Calculations on a Pb_In center (next to 1 As and 3 P) in As5Ga4In2P (P3m1) (12.5% Pb doping) with r2SCAN+rVV10 (remark: doubtful: the moment doesn't fit the electron count, so bands are partly filled on this k-mesh) yield a net spin magnetisation per cell of 0.556 μ_B and a largest single-site spin moment (m_max) of 0.079 μ_B.
With HSE06, we obtain for a V_Fe (q = 0) center (8-fold site) in AlCoFe (P3m1) (36-atom supercell) (remark: doubtful) a net spin magnetisation per cell of 46.03 μ_B.
With PBEsol, we obtain for a neutral In vacancy (site 1 of 4) in In4Ga3PAs6 (P1) (28-atom cell) (remark: doubtful) a net spin magnetisation per cell of 0.312 μ_B and a largest single-site spin moment (m_max) of 0.063 μ_B.
Calculations on a Si_Al center (site 4 of 4) in Al2As2InP (P3m1) (substitution level 1/16) with HSE06 (remark: doubtful) yield a net spin magnetisation per cell of 0.500 μ_B and a largest single-site spin moment (m_max) of 0.067 μ_B.